DFT results

PBE gives the (110) surface of NiSi2 (Fm-3m) (7.7 Å film) a mean distance to the nearest neighbour of 2.338 Å, a distance between the film's outermost nuclei of 5.765 Å and a shortest distance between two atoms of 2.298 Å. PBE predicts that a freestanding sheet of Zr4TeS3Se4 has a mean distance to the nearest neighbour of 2.639 Å, a height between the outermost atoms of 3.527 Å, a lattice constant a of 7.552 Å, a mean distance from S to its 3 nearest neighbours of 2.568 Å and a mean distance from Te to its 3 nearest neighbours of 2.927 Å. PBE0@PBE gives the CdSn2O3 (1 0 0) surface (C2/m) (thickness t = 13.7 Å) an electron affinity of 2.36 eV. PBE gives the TiPtSi (0 1 0) surface (Pnma) (thickness t = 9.5 Å) a surface energy of 2.24 J/m2.